First-principles data

SiC (P63mc, #186), interstitial lithium at the basal 90° Shockley partial with an carbon core, 4H polytype, Burgers vector 1/3⟨1-100⟩, line along ⟨11-20⟩, glide plane (0001), core structure: glide set, with the double-period reconstruction, one defect per 12.3 Å of line / HSE06 on r²SCAN geometries (remark: not checked against measurements) / most stable charge state at the dislocation core with the Fermi level at mid-gap: 1 e / most stable charge state in the bulk with the Fermi level at mid-gap: 1 e / (+1/-1) transition level above the bulk valence band maximum for the defect at the dislocation core: 2.60 eV